{"compound": "O interstitial near the amorphous SiO₂/amorphous InGaZnO₄ interface", "system": "2.9 Å into the amorphous InGaZnO4 from interface 2, bonded to 2 O + 1 Zn at charge +2, bonded to 1 In + 1 Si + 2 Zn at charge -2", "method": "DFT-r2SCAN", "remark": "one site in one model; a metastable level in HSE06; the glass itself may hold the carrier; includes a wider rearrangement of the stack; not converged with the cell's size; an unsure charge correction; its depth differs with its charge; the same calculation in HSE06 missed its lab check", "E(-1/-2) − EV, with EV of amorphous InGaZnO₄ [eV]": 0.73}
{"compound": "oxygen vacancy with incorporated sulfur near the interface between amorphous Al₂O₃ and the amorphous InGaZnO₄ beneath it", "system": "2.4 Å from interface 1 on the amorphous InGaZnO₄ side", "method": "HISS", "remark": "one site in one model; one charge is only metastable; the glass itself may hold the carrier; includes a wider rearrangement of the stack; the same calculation in HSE06 missed its lab check", "E(+4/+3) − EV, with EV of amorphous InGaZnO₄ [eV]": 3.63}